Calculated properties

Task: estimate the GFN1-xTB (tight binding) result for Ga2AlAs3 (Imm2) (+3% uniaxial strain along [010]).
Answer: lowest zone-center optical phonon frequency (negative if imaginary) 62.41 1/cm

Q: What does DFT (PBE) give for orthorhombic perovskite LaCrO3 (on the lattice of YCrO3)?
A: The lowest zone-center optical phonon frequency (negative if imaginary) is 90.32 1/cm.

Task: estimate the MACE-MPA-0+D3(BJ) (machine-learned potential) result for GeSiO4 (Cmmm) (+2.25% shear strain between [001] and [100]).
Answer: lowest zone-center optical phonon frequency (negative if imaginary) 186.6 1/cm

Q: What does PET-OMAD-S (machine-learned potential) give for C11b WSi2 (+2.4% uniaxial strain along [110])?
A: The lowest zone-center optical phonon frequency (negative if imaginary) is 224.3 1/cm.